| Crystal | Space group | Theory | Atomic volume [Å³ per atom] |
|---|---|---|---|
| AlIn3P2AsSb | P1 | HISS | 26.5 |